Calculated properties

- Mo2C (molybdenum carbide) (space group Pbcn), hydrogen hopping between interstitial positions, rate-limiting transition state for 3D diffusion, H with 4 Mo and 3 C neighbors: r²SCAN Bader charge on H -0.40 e, H Bader volume 3.2 Å3
- amorphous HfO2 with 6.7×10¹⁴ OH/cm², reaction O-H* + HfCl4 → O-HfCl3* + HCl at a full inhibitor layer of HCOOH (bound by HCOOH + OH* → CHO2* + H2O; 6.7 per nm²), less one molecule per cell,, cell footprint 1.19 nm²: r2SCAN+rVV10 (remark: not checked against measurements; one patch of a glass that a learned potential made; other bonds change too) reaction energy to the fully separated products, referenced to the separated reactants -0.06 eV
- β-Si3N4(0001) surface terminated with 6.0 NH2 and 6.0 NH per nm², band of the antisymmetric Mo-F stretch of F bonded to Mo (mixed with the torsion of NH2 bonded to Si; the lower in wavenumber of 2 such; one mode per cell) at the reacting site after the step N-MoF5* + NH3 → N-MoF4(NH2)* + HF (earlier: MoF6 binds at N-H and loses F as HF; one surface proton had also moved), cell covering 1.5 square nanometres: rev-vdW-DF2 (remark: the product may have lower forms) avg. bond length (stretching bonds) 1.983 Å
- isolated neutral Zn–Cd diatomic system, most stable electronic state found within the spin-unrestricted approach: scalar-relativistic r2SCAN (remark: the basis may hold a barely bound electron too tightly) ⟨S²⟩(R = 0.3 Å) 0.00
- freestanding ZrO2 membrane with (111) faces and 5 cation layers, derived from the polar oIII polymorph (Pca2_1), polar along c, each face carrying 1 × 2 F in place of 1 O per 46 Å²: r2SCAN+rVV10 (remark: not checked against measurements; it may have no barrier to the lower form; only metastable) eff. coordination no., cation layer 1 from the positive-polarization side 5.8, eff. coordination no., cation layer 2 from the positive-polarization side 6.6, eff. coordination no., cation layer 3 from the positive-polarization side 6.4, eff. coordination no., cation layer 4 from the positive-polarization side 6.4, eff. coordination no., cation layer 5 from the positive-polarization side 5.5
- reaction Ru(acac)* → Ru* + acac* on Ru(0001), acac: acetylacetonate: RPBE//rev-vdW-DF2 activation energy from the adsorbed reactant 1.43 eV
- TaN/Ga0.67Sc0.33N/TaN stack in short circuit ((0001)-oriented wurtzite film, Ta-terminated (111) electrodes), 8 cation planes thick, ordered alloy with zigzag chains of the rarer cation, rock-salt TaN strained to fit the film, single domain, planes counted from the interface that the polarization points away from: r2SCAN+rVV10 (remark: not checked against measurements; the electrode is strained by up to 6.5%; an interface reacted) layer-resolved density of states at E_F for cation layer 1 0.069 per eV per cation, layer-resolved density of states at E_F for cation layer 2 0.0042 per eV per cation, layer-resolved density of states at E_F for cation layer 3 0.00038 per eV per cation, layer-resolved density of states at E_F for cation layer 4 0.00024 per eV per cation, layer-resolved density of states at E_F for cation layer 5 0.0012 per eV per cation, layer-resolved density of states at E_F for cation layer 6 0.010 per eV per cation
- InGaZnO4 in the amorphous state, In atom (bonded to 5 O and 1 H; to 6 O without the defect; 2.11 Å from the defect) at an O vacancy holding one H (charge +1; as H on metal; the missing O was bonded to 3 In and 1 Ga; nearest metals Ga at 1.9 Å, In at 2.2 Å, In at 2.4 Å, In at 2.6 Å and Ga at 3.6 Å): LAK on r2SCAN geometries (remark: such values missed their lab check, which had only other elements; a learned potential made the glass) ¹¹⁵In NMR quadrupolar coupling parameter C_Q 181 MHz
- a-In-Ga-Zn-O (In:Ga:Zn = 3:1:1) containing an H_i defect, 168-atom supercell, sample 4, E_F at the CBM, referenced to ½H2: r²SCAN (remark: a learned potential made the glass; not checked against measurements) defect formation energy at the lowest-energy site, q = +1 -1.41 eV, defect formation energy at the lowest-energy site (q = -1, only the hydride counted for q = -1) 1.07 eV
- amorphous GaZnO_x (Ga/Zn = 2/1), O atom (bonded to 2 Ga and 1 Zn; 3.95 Å from the defect) at an O vacancy holding one H (charge -1; as H on metal; the missing O was bonded to 2 Ga and 1 Zn; nearest metals Ga at 1.4 Å, Zn at 1.5 Å, Ga at 2.1 Å, Zn at 3.1 Å and Ga at 3.3 Å): r²SCAN (remark: not checked against measurements; a learned potential made the glass; metals trap two of the electrons, and in HSE06 such forms are almost never as stable as charge +1; without the cell's charged background, about 0.2 eV higher per unit of positive charge; with the core hole its sign may differ) initial-state contribution to the O 1s binding energy shift from the average over O atoms in the defect-free film -0.60 eV, change in the atom's initial-state O 1s binding energy on introducing the defect -0.08 eV
- amorphous WO3 with 4.1 OH per nm² (a model of tungsten's native oxide) versus amorphous SiO2 with 4.1 OH per nm², initial uptake of (benzene)(1,3-cyclohexadiene)ruthenium with no inhibitor, precursor at 10 Pa: transition-state theory on r2SCAN+rVV10 (no better than guessing on published processes) (remark: this method missed its lab check on sticking probabilities; first steps on ideal surfaces, not a film's selectivity; one patch of a glass that a learned potential made; the limits are for a further step that takes 1 s or no time; the slab has a lower form; this approach missed its lab check on selectivity; uptake on SiO2 may be too low; uptake on oxidised W may be too low) lower-bound estimate of the decadic logarithm of the uptake-rate ratio of oxidised W to SiO2 at 150 °C -4.8, lower-bound estimate of the decadic logarithm of the uptake-rate ratio of oxidised W to SiO2 at 250 °C -6.6, lower-bound estimate of the decadic logarithm of the uptake-rate ratio of oxidised W to SiO2 at 350 °C -7.8, upper end of the estimated range of log10 of the oxidized W to SiO2 uptake rate ratio at 150 °C 4.2, upper end of the estimated range of log10 of the oxidized W to SiO2 uptake rate ratio at 250 °C 7.1, upper end of the estimated range of log10 of the oxidized W to SiO2 uptake rate ratio at 350 °C 8.7
- amorphous SiO2 surface bearing 4.1 Si-CH3 groups per square nanometer, etch step (*O)3Si(CH3) + H2O(g) → (*O)3Si(OH) + CH4(g) (H2O replacing CH3), at the Si atom initially coordinated to three O at 1.62, 1.64 and 1.67 Å and one C at 1.85 Å, breaking the 1.85 Å bond, 1.45 nm² supercell: r2SCAN+rVV10 (remark: this method missed its lab check on barriers; may include the release of crowding strain; one patch of a glass that a learned potential made; one site of one small amorphous model) reaction barrier measured from the adsorbed initial state 2.04 eV, E_TS (relative to separated reactants) 1.67 eV, reverse activation barrier with respect to the adsorbed final state 3.11 eV